Simulation summary

- α-cristobalite SiO2 (101) with silanol number α_OH = 4.9 nm⁻² (single silanols), O atom (in Cl3GeH2HfO3; bonded to H and Ge; accepting an H bond from O, donating an H bond to O; one of 2 alike) of the adsorbed product of the step Ge-O-H* + HfCl4 → Ge-O-HfCl3* + HCl (earlier: GeCl4 binds at O-H and loses Cl as HCl, then H2O replaces the grafted group's Cl with OH, releasing HCl (three times)), surface concentration Γ = 0.61 nm⁻²: r²SCAN+rVV10 (remark: the product may have lower forms) internuclear distance of the oxygen-hydrogen bond 0.99 Å, internuclear distance of the oxygen-germanium bond 1.75 Å, H···A hydrogen-bond length (accepted from O) 1.79 Å, H···A contact length of the donated hydrogen bond (A = O) 1.71 Å, vertical distance above the highest heavy atom of the adsorbate-free surface 1.0 Å
- Cl/Si(100)-(2×1) with Cl-Si-Si-Cl dimers, etch step (*Si)2(*SiCl)Si• + CH3F(g) → (*Si)2(*SiCl)SiF + CH3(g) (the dangling bond taking F from CH3F), periodic slab with a lateral area of 1.18 nm²: HSE06-D3(BJ)//r²SCAN+rVV10 (remark: this method missed its lab check on barriers; its electronic state is in doubt; semilocal DFT tends to lower or remove radicals' barriers) energy barrier from the adsorbed reactants to the transition state 0.75 eV, TS energy relative to isolated reactants 0.55 eV, reverse barrier from the adsorbed products 1.39 eV, maximum energy increase from any state to any later state along the reaction path, counting desorption 0.75 eV
- RuTi (Pm-3m), Co on Ru's site, rich limits set by the pure elements or spontaneous vacancies, ignoring other compounds: RPBE on r²SCAN geometries (remark: not checked against measurements) dissolution energy of Co from bulk Co (Ru-rich) 0.88 eV, dissolution energy of Co from bulk Co (Ti-rich) -0.60 eV
- amorphous Ta2O5 surface bearing 4.7 OH groups per nm², reaction BuSH → SBu* + H* (by S-H scission; BuSH = butanethiol), lateral cell area: 1.27 nm²: r²SCAN+rVV10 (remark: one patch of a glass that a learned potential made; the slab has a lower form) Bader charge of the reacting Ta atom at the transition state 2.95 e, Bader charge of the reacting O atom at the transition state -1.23 e, Bader charge of the reacting S atom at the transition state -0.48 e, Bader charge of the reacting H atom at the transition state 0.46 e
- rutile-type TiO2 with 1 Sn substituted for Ti per 8 formula units, (001) film at +2% biaxial strain, space group P1, the ideal rutile cell's axes a ≤ b, single domain at 0 K and fixed strain: PBEsol (remark: the same calculation in r2SCAN+rVV10 missed its lab check; functionals disagree on whether it's polar; the cell is polar, so this may be a frozen ferroelectric's response; r2SCAN+rVV10 missed a lab check of how strain shifts anatase's soft mode; undoped rutile TiO2 comes out much too soft) electric-field-induced polarisation at 1 MV/cm along the softer of the two film-normal directions 17.57 μC/cm², out-of-plane energy storage density at 1 MV/cm (softer polarity) 6.64 J/cm³
- F at the Σ5 (310)[001] symmetric tilt boundary in body-centred cubic W, interstitial site, solute coverage 3.15 atoms/nm²: PBEsol + Landauer transport (remark: the same calculation in r2SCAN missed its lab check on pure metals' clean boundaries; may not be converged) change in specific resistance relative to the clean grain boundary 0.32 fΩ m², specific resistance 1.35 fΩ m², electron reflection coefficient R (mean) 56.3 %, Landauer conductance per unit cross-sectional area 0.4163 ×10¹⁵ S/m²
- hydroxylated α-Al2O3(0001) surface with 15.3 bridging OH groups per nm², I atom (bonded to Ti; accepting 2 H bonds from O; one of 4 alike) of intact adsorbed TiI4, surface concentration Γ = 0.73 nm⁻²: PBEsol ΔSCF on r²SCAN+rVV10 geometries (remark: not checked against measurements) core-level I 3d5/2 binding-energy shift (relative to I bonded to Ti in gaseous titanium tetraiodide) -3.25 eV
- As2Se3 (C2/m, #12), Al_As, 4i Wyckoff site, 6 Se neighbours, mean distance 2.68 Å: r²SCAN+rVV10 shortest Al–Se bond length, q = 0 2.49 Å, distance of the Al atom from the lattice site, charge 0 0.06 Å
- amorphous In-Ga-Zn oxide (In:Ga:Zn = 2:1:1), metal with a share of the trapped electrons at an O vacancy holding one H (charge -1; with two electrons trapped on metals): HSE06 ΔSCF on r²SCAN geometries (remark: not checked against measurements; a learned potential made the glass; some sites may ionize in a larger cell; some sites aren't minima in HSE06; some sites include a lasting rearrangement of the glass; most sites are probably less stable than at charge +1) 1-standard-deviation spread of the Ga 2p XPS chemical shift over the 7 sites at which that atom is gallium 0.40 eV
- BOC(CH3)(CHC(CH3)(O)) adsorbed on Rh(211): rev-vdW-DF2 shortest adsorbate-to-substrate B–Rh bond distance 2.18 Å, shortest adsorbate-to-substrate C–Rh bond distance 2.12 Å, shortest adsorbate-to-substrate O–Rh bond distance 2.13 Å, B–O bond distance in the adsorbate 1.38 Å, longest oxygen-carbon bond length in the adsorbate 1.43 Å, length of the longest C-C bond within the adsorbed species 1.51 Å
- clean Si(001)-2×1, reaction GeH4(g) → GeH3* + H* (dissociative adsorption) at neighbouring atoms of two dimers in one row (bare Ge and bare Ge), 2.36 nm² cell: r²SCAN+rVV10 (remark: a state with two lone dangling bonds may have a lower, spin-polarized form) ZPE(product) − ZPE(separated reactants) 0.04 eV
- excess Ru atom in non-crystalline Ta3N5, charge state q = +3, lowest-energy site per supercell, averaged over supercells: r²SCAN (remark: this method missed its lab check; a learned potential made the glass) minimum interatomic distance to Ru 1.96 Å
- aqueous conversion of [Ru(NH3)(OH)4(H2O)] (octahedral, triplet) to [Ru(NH3)(OH)4(H2O)] (octahedral, singlet): LC-ωPBE-D3(BJ)/SMD//B3LYP-D4 with no outer waters (remark: not checked against measurements) standard Gibbs energy change at 25 °C 34.7 kJ/mol
- reaction AlH(Me-amd)* → Al(Me-amd)* + H* on Co(0001), Me-amd: N,N'-dimethylacetamidinate: r²SCAN+rVV10//rev-vdW-DF2 (remark: the same calculation in rev-vdW-DF2 missed its lab check) transition-state energy relative to the adsorbed reactant 0.72 eV
- gas-phase dissociative ionization e⁻ + BMe(OEt) → BMe⁺ + OEt + 2 e⁻: ωB97M-V//ωB97X-D3(BJ) (remark: not checked against measurements; a structure keeps a stray imaginary mode) thermodynamic energy threshold E_thr at 0 K 13.30 eV
- unsupported (110) nanosheet of 10 cation layers taken from cubic rock-salt GaN (Fm-3m), uncovered surfaces: one-shot HSE06 on r²SCAN+rVV10 orbitals and geometries (remark: not checked against measurements; it may have no barrier to the lower form; only metastable; the k-mesh can miss a band edge) IP (average of both sides) 5.50 eV, electron affinity averaged over both surfaces 4.34 eV, theoretical bandgap (counting any surface states) 1.16 eV